DFT results

Within BEEF-vdW, KHBr2 (space group #140) (+1.5% shear strain between [001] and [100]) is found to have a hole eff. mass (directional harmonic avg.) of 1.270 m₀, an energy difference ΔE with respect to the unstrained lattice of 0.095 meV per atom and a stress in shear of 0.068 GPa. Within r²SCAN, SrSnTeO6 (space group #149) is found to have a hole eff. mass (directional harmonic avg.) of 4.266 m₀, a polycrystalline shear modulus in the Voigt-Reuss-Hill approximation of 48.68 GPa, a VRH-averaged elastic modulus E of 125.8 GPa, an elastic tensor component C11 of 230.1 GPa and an elastic tensor component C12 of 110.1 GPa. Within HSE06, RbPbRhF6 (space group #216) (remark: doubtful) is found to have a hole eff. mass (directional harmonic avg.) of 5.927 m₀. C14H8S6 (space group P21/c) (at 4 GPa) was studied in rVV10, where its hole eff. mass (directional harmonic avg.) equals 1.745 m₀. GaAlTe2 (space group #140) was studied in GGA-PBEsol, where its hole eff. mass (directional harmonic avg.) equals 0.389 m₀. Within TASK, Cs2TlAlCl6 (space group #225) (-1.5% biaxial strain in the (111) plane) is found to have a hole eff. mass (directional harmonic avg.) of 1.617 m₀. lithium aluminum disulfide (space group #166) was studied in GGA-PBEsol, where its hole eff. mass (directional harmonic avg.) equals 0.761 m₀. CsVCl6 (space group #166) was studied in r²SCAN (remark: doubtful), where its hole eff. mass (directional harmonic avg.) equals 2.075 m₀. SnBi4S7 (space group #8) was studied in r²SCAN+rVV10, where its hole eff. mass (directional harmonic avg.) equals 0.418 m₀. Within LDA, C2Cl4N3P (space group Cmcm) (-3% uniaxial strain along [001]) (remark: doubtful) is found to have a hole eff. mass (directional harmonic avg.) of 2.299 m₀. Within OFR2, AuAsSe4 (space group #15) (remark: doubtful) is found to have a hole eff. mass (directional harmonic avg.) of 1.035 m₀. cadmium metastannate (space group #155) was studied in r²SCAN (remark: doubtful), where its hole eff. mass (directional harmonic avg.) equals 1.634 m₀. silica (space group #1) (+2% uniaxial strain along [100], other dimensions held) was studied in HSE06 (remark: doubtful), where its hole eff. mass (directional harmonic avg.) equals 4.396 m₀. sulfur (space group #15) (+1.5% biaxial strain in the (100) plane, other dimensions held) was studied in r²SCAN+D3(BJ), where its hole eff. mass (directional harmonic avg.) equals 1.899 m₀, its energy difference ΔE with respect to the unstrained lattice equals 0.501 meV per atom and its average in-plane stress (tensile positive) equals 0.322 GPa. YTaN2O (space group Ima2) was studied in GGA-PBEsol, where its hole eff. mass (directional harmonic avg.) equals 1.584 m₀, its polycrystalline shear modulus in the Voigt-Reuss-Hill approximation equals 107.2 GPa, its VRH-averaged elastic modulus E equals 277.6 GPa, its energy relative to the P21/c phase equals 34.54 meV per atom and its Poisson's ratio (Voigt–Reuss–Hill average) equals 0.295. Na5H4F (space group R-3m) (+1% biaxial strain in the (0001) plane) was studied in r²SCAN, where its hole eff. mass (directional harmonic avg.) equals 2.375 m₀, its energy difference ΔE with respect to the unstrained lattice equals 0.618 meV per atom and its average in-plane stress (tensile positive) equals 0.705 GPa.